Compound	Space group	Case	Method	Remark	Result
L12 CoPt3	-	Mn_Pt, 1 in every 24 substituted	r²SCAN	-	near-Fermi-level density of states (DOS, window half-width ≈ 0.4 eV) 0.784 states/eV per atom; spin polarisation of the electronic states near the Fermi level -16.34 %; total magnetic moment per cell 28.07 μ_B; maximum atom-resolved spin moment 3.980 μ_B
CuH6N2Br	C2/c	P_N, 1 in every 12 substituted	HSE06+D3(BJ)	-	calculated largest eigenvalue gap in the neighborhood of the Fermi level 3.637 eV; calculated HOMO-LUMO energy gap ΔEHL 3.637 eV
tetragonal Heusler FeRh2Sn	-	(100) surface, 8.2 Å thick layer	HSE	doubtful	spin polarisation of the electronic states near the Fermi level -2.88 %
ScPd6Sb	P4/mmm	V_Sc[0], 32-atom simulation cell	r²SCAN	-	mean outward NN displacement Δr around the defect -0.007 Å; largest displacement of a host atom 0.041 Å
beta-TeI	-	two-dimensional crystal, 2 layers thick	LDA	-	cleaving energy 0.29 J m-2
Ba2Pt5Au5	Pmmm	Ca_Ba (next to 6 Au and 12 Pt), 1 in every 4 substituted	PET-OMAD-S (machine-learned potential)	-	ΔE_sub 0.02 eV
ZrIr3B4	P63/m	-	AM05	-	near-Fermi-level density of states (DOS, window half-width ≈ 0.4 eV) 0.272 states/eV per atom
CaIr2GaSi	P4/nmm	-	PET-MAD-S 1.6 (machine-learned potential)	-	single-crystal elastic constant C44 49.82 GPa; Poisson's ratio (Voigt–Reuss–Hill average) 0.336; longitudinal wave velocity of the polycrystalline aggregate 4.620 km s⁻¹; transverse sound velocity vt of the polycrystalline aggregate 2.294 km s⁻¹; Debye temperature derived from elastic moduli 296.5 K